Calculated properties

compound	symmetry	case	method	remark	result	lab value
Mn₂FeCo	Amm2	periodic 1/1 multilayer	MACE-MPA-0 (machine-learned potential)	-	Γ-point frequency of the computational cell's topmost phonon branch 243.4 cm^-1	-
Cs₃Rb₃TeSe₅	P31m	periodic 2/2 multilayer	r²SCAN	-	cell volume per atom 44.1 Å³/atom	-
CoVS3	P21/m	-	r²SCAN	-	lattice parameter a 5.955 angstrom; cell parameter along the b axis 3.280 angstrom; length of lattice vector c 8.022 angstrom; theoretical density 4.533 g/cm3; average nearest-neighbour interatomic distance 2.256 angstrom; angle β between the conventional lattice vectors a and c 105.5 °	-
BaSrO4	C2/m	1 + 1 superlattice	BEEF-vdW	doubtful	reciprocal of the direction-averaged inverse hole effective mass 3.319 m0	-
ordered Sr₀.₅Ca₀.₅O	R-3m	periodic 1/1 multilayer	r²SCAN	-	cell volume per atom 15.5 Å³/atom	-
SrCaAg₂AsP	P-3m1	periodic 2/2 multilayer	r²SCAN	-	electron effective mass m* 0.04 m0	-
LaYMgGa	P4mm	-	TASK	-	mean density of states in a window of roughly ±0.4 eV centred on E_F 0.576 states/eV per atom	-
MnCo	Cmcm	-	r²SCAN	-	cell volume per atom 10.1 Å³/atom	-
PdTeSe	P-3m1	periodic 4/4 multilayer	rVV10	-	cell volume per atom 23.6 Å³/atom	-
PtRhCo₈	P4/m	periodic 1/1 multilayer	PBEsol	-	net spin moment 1.44 μ_B/atom	-
cubic perovskite YAlO₃	-	-	HSE06	-	E_onset (α = 10 μm⁻¹) 6.308 eV; reflectance (589 nm) 10.59 %; refractive index n (λ = 589 nm) 1.965; imaginary refractive index (589 nm) 0.000; refractive index n (λ = 193 nm) 2.628; imaginary refractive index (193 nm) 0.203	YAlO3 (Pnma): refractive index = 1.938 (at 589 nm)
NaLiPbGeBr3Cl3	R3	1 + 1 superlattice	PBEsol	doubtful	electron effective mass m* 0.84 m0	-
LiTlBr₂Cl₂	Cm	periodic 1/1 multilayer	HSE06+D3(BJ)	-	theoretical energy gap 2.55 eV	-
CoPd₂InSb	P-6m2	-	RPA@r2SCAN	doubtful: it includes the strain energy of another functional's geometry	formation enthalpy -0.26 eV/atom	-
Mn₂Co₄AlGe	P4/mmm	periodic 1/1 multilayer	r²SCAN	-	net spin moment 1.15 μ_B/atom	-
Zr₄CoRh	P4/mmm	periodic 1/1 multilayer	r²SCAN	-	formation enthalpy -0.40 eV/atom	-
Pd₃Pt₃Cu₄	P2/m	periodic 1/1 multilayer	MACE-MPA-0 (machine-learned potential)	-	formation enthalpy -0.05 eV/atom	-
Ta₃Fe	Cmcm	-	OFR2	-	theoretical energy gap 0.00 eV	-
Pd₃Cu₂Sb	Cmmm	-	PET-MAD-S 1.6 (machine-learned potential)	-	elastic Debye temperature θ_D 277.1 K	-
RbScSe₂	R3m	-	OFR2	doubtful: it includes the strain energy of another functional's geometry	formation enthalpy -1.71 eV/atom	-
Y₃Ru₂Cd	P4/mmm	-	WC	doubtful: the average over energy may be far from the value at the Fermi level itself, and can even change the other way	mean density of states in a window of roughly ±0.4 eV centred on E_F 0.618 states/eV per atom	-
ZrTaV₄	Pmma	periodic 2/2 multilayer	HSE06	-	formation enthalpy -0.03 eV/atom	-
Zr₂PtCo₃Ge₄	P-4m2	-	MACE-MPA-0 (machine-learned potential)	-	cell volume per atom 15.4 Å³/atom	-
Ti₂Ge	I4/mcm	-	LDA	-	theoretical energy gap 0.00 eV	-
Sc6Ru4FeCo	Pmma	2 + 2 superlattice	HSE06	-	mean density of states in a window of roughly ±0.4 eV centred on E_F 0.420 states/eV per atom; spin polarization ratio near the Fermi energy -18.66 %; largest on-site spin moment 2.960 μ_B	-
NbSeS	C2/m	-	rVV10	-	cell volume per atom 21.3 Å³/atom	-
Na₂NiCuAs₂	P-6m2	-	r²SCAN	-	formation enthalpy -0.28 eV/atom	-
MnPtNi₆	P4/mmm	periodic 2/2 multilayer	PBEsol	-	mean density of states in a window of roughly ±0.4 eV centred on E_F 1.345 states/eV per atom; spin polarization ratio near the Fermi energy -20.29 %; largest on-site spin moment 3.149 μ_B; orbital magnetic moment of the most magnetic element 0.009 μ_B	-
BeHgSiGeAs4	I-4	1 + 1 superlattice	EV93	-	electron effective mass m* 0.24 m0	-
Ba2MgCu3Sb2P2	Pm	2 + 2 superlattice	PBEsol	-	formation enthalpy -0.59 eV/atom	-
HfFeIr₂Co₂Ga₂	P-4m2	-	r2SCAN-L	-	mean density of states in a window of roughly ±0.4 eV centred on E_F 0.449 states/eV per atom; spin polarization ratio near the Fermi energy -34.46 %; largest on-site spin moment 2.723 μ_B	-
Pb₃SeSI₂	P2/m	periodic 2/2 multilayer	HSE06	-	theoretical energy gap 1.89 eV	-